Computed values

r2SCAN on HSE06 geometries gives S on O's site in monoclinic HfO2 (P21/c) (charge +3, spin 1/2, on the O site with 3 Hf at a mean 2.08 Å, about C1 symmetry, nucleus: O with 4 Hf at 2.10 to 2.26 Å, 2.89 Å from the atom with the most spin) (remark: this charge is never the stable one; in a test radical the isotropic part was over 25% off the all-electron value) an isotropic ¹⁷O hyperfine constant A_iso of -6.07 MHz and a ¹⁷O dipolar hyperfine coupling T (A∥ = a_iso + 2T) of -2.74 MHz.
HSE06 gives a complex of a substitutional aluminum impurity at the silicon site and a substitutional arsenic impurity at the silicon site (Al_Si–As_Si) in α-quartz SiO2 (charge +1, spin 1/2, about C1 symmetry, nucleus: O with 2 Si at 1.59 to 1.63 Å, 2.58 Å from the atom with the most spin) (remark: HSE06, which gave the structure, may spread the hole too far) an isotropic ¹⁷O hyperfine constant A_iso of -2.79 MHz, a ¹⁷O dipolar hyperfine coupling T (A∥ = a_iso + 2T) of -13.8 MHz, a CQ(¹⁷O) of -5.14 MHz, an EFG asymmetry (Vxx − Vyy)/Vzz of 0.63, a Voronoi spin population of the atom of 0.075 electrons and a s-orbital spin population in the atom's PAW sphere of 0.001 electrons.
PBEsol on HSE06 geometries predicts that a complex of a substitutional nitrogen impurity at the oxygen site and a vacancy on the aluminum sublattice (N_O–V_Al) in corundum (Al2O3) (charge -1, spin 1/2, about C1 symmetry, nucleus: O with 3 Al at 1.76 to 1.83 Å, 2.76 Å from the atom with the most spin) has an isotropic ¹⁷O hyperfine constant A_iso of -3.08 MHz, a ¹⁷O dipolar hyperfine coupling T (A∥ = a_iso + 2T) of -3.22 MHz, a CQ(¹⁷O) of 2.78 MHz and a Voronoi spin population of the atom of 0.020 electrons.